Simulation summary

crystal	case	method	remark	vertical photoluminescence energy for hole capture at charge 0 [eV]	vertical photoionization energy for hole emission from charge state +1 [eV]
baddeleyite-type hafnium oxide	(v(O) + Zr(Hf)) complex, O site type: 4 × Hf at mean 2.20 Å, spin polarization 1 μB at q = +1 and 0 μB at q = 0, metastable minimum used for q = +1	HSE06	the host also self-traps holes; such energies were too low in their lab check	2.67	4.62